DFT-PBEsol predicts that BeZn3S4 [P-43m] (+1.6% strain along [001], no Poisson relaxation) (remark: without LO-TO splitting) has a highest-frequency Γ mode without LO–TO splitting of 494 cm^-1.

PET-OMAD-S (machine-learned potential) predicts that NaGaSi [P4/nmm] (remark: without LO-TO splitting) has a highest-frequency Γ mode without LO–TO splitting of 292 cm^-1.